First-principles data

crystal	symmetry	case	method	result
Sr3Al2As4	No. 15	substitutional Ti impurity at the Al site, 1-in-8 replacement	DD-r2SCANH	theoretical width of the largest electronic gap close to EF 1.535 eV; theoretical HOMO-LUMO gap 1.535 eV; cell spin magnetic moment 1 μB; largest single-site spin moment (m_max) 0.827 μB
Na3MgHP2O8	No. 2	-	HSE06 hybrid DFT	lattice parameter along the a axis 5.171 Å; b 5.220 Å; length of lattice vector c 6.833 Å